Crystal  Symmetry  Method  Theoretical band gap E_g [eV]
LuO(OH) (lutetium oxyhydroxide)  P21/m  HSE06 hybrid DFT  5.6